DFT results

ZrSi2 (space group I4/mmm) | PBEsol | (ρλ)_ab: 7.575 10⁻¹⁶ Ω m² | ρλ along the c-axis: 7.951 10⁻¹⁶ Ω m² | energy difference ΔE with respect to the Cmcm phase: 270.4 meV per atom
Hf2CuH2 (space group I4/mmm, No. 139) | PBEsol | (ρλ)_ab: 8.991 10⁻¹⁶ Ω m² | ρλ along the c-axis: 12.36 10⁻¹⁶ Ω m² | VRH Poisson's ratio: 0.351 | longitudinal acoustic velocity (polycrystalline average): 4.218 km/s | vt (polycrystal): 2.021 km/s | θD from elastic constants: 297.9 K
MoCuAl4 (space group R-3m, No. 166) | PBEsol | (ρλ)_ab: 15.78 10⁻¹⁶ Ω m² | ρλ along the c-axis: 14.64 10⁻¹⁶ Ω m² | VRH Poisson's ratio: 0.381 | longitudinal acoustic velocity (polycrystalline average): 5.740 km/s | vt (polycrystal): 2.517 km/s | θD from elastic constants: 331.6 K
CaCu2GaSi (space group I4mm, No. 107) | PBEsol | (ρλ)_ab: 11.34 10⁻¹⁶ Ω m² | ρλ along the c-axis: 9.307 10⁻¹⁶ Ω m² | VRH Poisson's ratio: 0.317 | longitudinal acoustic velocity (polycrystalline average): 5.105 km/s | vt (polycrystal): 2.643 km/s | θD from elastic constants: 346.0 K
TiAuAl (space group I4mm, No. 107) | r2SCAN | (ρλ)_ab: 13.87 10⁻¹⁶ Ω m² | ρλ along the c-axis: 12.76 10⁻¹⁶ Ω m²
ZrCuAl2 (space group P4/mmm, No. 123) | r2SCAN | (ρλ)_ab: 16.96 10⁻¹⁶ Ω m² | ρλ along the c-axis: 11.03 10⁻¹⁶ Ω m²
HfSn2 (space group I4/mmm) | PBEsol | (ρλ)_ab: 9.689 10⁻¹⁶ Ω m² | ρλ along the c-axis: 10.29 10⁻¹⁶ Ω m²
Ca2AuSn (space group P4/mmm) | PBEsol | (ρλ)_ab: 10.74 10⁻¹⁶ Ω m² | ρλ along the c-axis: 33.20 10⁻¹⁶ Ω m² | VRH Poisson's ratio: 0.271 | longitudinal acoustic velocity (polycrystalline average): 3.594 km/s | vt (polycrystal): 2.013 km/s | θD from elastic constants: 228.4 K
In2NiCu (space group P4/mmm, No. 123) | PBEsol | (ρλ)_ab: 10.84 10⁻¹⁶ Ω m² | ρλ along the c-axis: 11.70 10⁻¹⁶ Ω m²
BaSnTe (space group P-6m2) | N12 | (ρλ)_ab: 18.89 10⁻¹⁶ Ω m² | ρλ along the c-axis: 17.75 10⁻¹⁶ Ω m²
Al2Ni3In (space group R-3m, No. 166) | PBEsol | (ρλ)_ab: 26.57 10⁻¹⁶ Ω m² | ρλ along the c-axis: 7.900 10⁻¹⁶ Ω m² | VRH Poisson's ratio: 0.319 | longitudinal acoustic velocity (polycrystalline average): 5.627 km/s | vt (polycrystal): 2.902 km/s | θD from elastic constants: 402.8 K
anti-CdI2-type W2C | r2SCAN | (ρλ)_ab: 8.269 10⁻¹⁶ Ω m² | ρλ along the c-axis: 5.835 10⁻¹⁶ Ω m²
La2PSe (space group P4/mmm, No. 123), in the La2AsSe lattice | r2SCAN | (ρλ)_ab: 20.65 10⁻¹⁶ Ω m² | ρλ along the c-axis: 21.28 10⁻¹⁶ Ω m²
Mo2CGe (space group R3m, No. 160), in the V2CGe lattice | r2SCAN | (ρλ)_ab: 7.201 10⁻¹⁶ Ω m² | ρλ along the c-axis: 10.09 10⁻¹⁶ Ω m²
TiNiCu (space group I4mm) | PBEsol | (ρλ)_ab: 12.08 10⁻¹⁶ Ω m² | ρλ along the c-axis: 16.95 10⁻¹⁶ Ω m²
Zr2GaP (space group R-3m, No. 166) | r2SCAN | (ρλ)_ab: 58.42 10⁻¹⁶ Ω m² | ρλ along the c-axis: 63.88 10⁻¹⁶ Ω m²
MoTaNb2C2 (space group P3m1, No. 156) | PBEsol | (ρλ)_ab: 16.01 10⁻¹⁶ Ω m² | ρλ along the c-axis: 14.99 10⁻¹⁶ Ω m² | VRH Poisson's ratio: 0.287 | longitudinal acoustic velocity (polycrystalline average): 6.480 km/s | vt (polycrystal): 3.541 km/s | θD from elastic constants: 495.4 K
SnGe (space group P-3m1, No. 164), at a pressure of 1 GPa | r2SCAN | (ρλ)_ab: 43.96 10⁻¹⁶ Ω m² | ρλ along the c-axis: 93.40 10⁻¹⁶ Ω m²
TaNiGa (space group I4mm, No. 107) | optPBE-vdW | (ρλ)_ab: 10.97 10⁻¹⁶ Ω m² | ρλ along the c-axis: 10.89 10⁻¹⁶ Ω m²
TaNiCu (space group P-6m2, No. 187) | r2SCAN | (ρλ)_ab: 8.799 10⁻¹⁶ Ω m² | ρλ along the c-axis: 6.555 10⁻¹⁶ Ω m²
HfZn (space group P4/mmm, No. 123), in the TiZn lattice | PBEsol | (ρλ)_ab: 5.761 10⁻¹⁶ Ω m² | ρλ along the c-axis: 13.90 10⁻¹⁶ Ω m²
PtAg (space group P-6m2) | r2SCAN | (ρλ)_ab: 7.299 10⁻¹⁶ Ω m² | ρλ along the c-axis: 13.92 10⁻¹⁶ Ω m²
CaMgPt2Al (space group I-4m2) | PBEsol | (ρλ)_ab: 14.04 10⁻¹⁶ Ω m² | ρλ along the c-axis: 11.27 10⁻¹⁶ Ω m² | VRH Poisson's ratio: 0.371 | longitudinal acoustic velocity (polycrystalline average): 4.007 km/s | vt (polycrystal): 1.817 km/s | θD from elastic constants: 227.8 K
Zr2NbC2N (space group I4/mmm, No. 139) | PBEsol | (ρλ)_ab: 9.995 10⁻¹⁶ Ω m² | ρλ along the c-axis: 8.929 10⁻¹⁶ Ω m² | VRH Poisson's ratio: 0.217 | longitudinal acoustic velocity (polycrystalline average): 8.390 km/s | vt (polycrystal): 5.043 km/s | θD from elastic constants: 727.2 K